Computed values

With DFT-PBEsol, we obtain for KScTe2 (P6_3/mmc) (on the lattice of RbScTe2) (remark: without LO-TO splitting) a top zone-centre optical mode of 240 cm^-1.
Calculations on Ag3TaSe4 (P-43m) with DFT-PBEsol (remark: without LO-TO splitting) yield a top zone-centre optical mode of 250 cm^-1.
Calculations on Cu2CdSiSe4 (I-42m) with DFT (LDA) (remark: without LO-TO splitting) yield a top zone-centre optical mode of 409 cm^-1.
With rVV10, we obtain for AsFCl2 (Cm) (at 6 GPa) (remark: without LO-TO splitting) a top zone-centre optical mode of 437 cm^-1.
Calculations on Co2PtPdSi2 (P4mm) (+2.25% uniaxial strain along [110], other dimensions held) with DFT (r2SCAN) (remark: without LO-TO splitting) yield a top zone-centre optical mode of 423 cm^-1.
With DFT-PBEsol, we obtain for InAl2P3 (I-4m2) (+3% uniaxial strain along [001]) (remark: without LO-TO splitting) a top zone-centre optical mode of 431 cm^-1.
With PET-OMAD-S (machine-learned potential), we obtain for Y2InAl (Amm2) (remark: without LO-TO splitting) a top zone-centre optical mode of 277 cm^-1.
Calculations on Rb2LiYI6 (Fm-3m) with N12 (remark: without LO-TO splitting) yield a top zone-centre optical mode of 184 cm^-1.
With DFT (r2SCAN), we obtain for CsSnO6I (P312) (remark: without LO-TO splitting) a top zone-centre optical mode of 682 cm^-1.
Calculations on Sr4SbAs (P4/mmm) with HSE12 (remark: without LO-TO splitting) yield a top zone-centre optical mode of 143 cm^-1.
Calculations on SrSn4Se5 (Immm) (-1% uniaxial strain along [010]) with PET-OMAD-S (machine-learned potential) (remark: without LO-TO splitting) yield a top zone-centre optical mode of 193 cm^-1.
Calculations on PbSe2 (lead diselenide) (I4/mcm) with optB88-vdW (remark: without LO-TO splitting) yield a top zone-centre optical mode of 246 cm^-1.
Calculations on AlO (aluminium(II) oxide) (Imm2) with SG4 (remark: without LO-TO splitting) yield a top zone-centre optical mode of 696 cm^-1.
With DFT (r2SCAN), we obtain for AuNi2In (I-4m2) (remark: without LO-TO splitting) a top zone-centre optical mode of 202 cm^-1.
With hybrid DFT (HSE06), we obtain for HfSn2O6 (P-31m) (+2.4% uniaxial strain along [0001], other dimensions held) (remark: without LO-TO splitting) a top zone-centre optical mode of 710 cm^-1.
Calculations on Fr4ZnSb2 (R-3m) with hybrid DFT (HSE06) (remark: without LO-TO splitting) yield a top zone-centre optical mode of 270 cm^-1.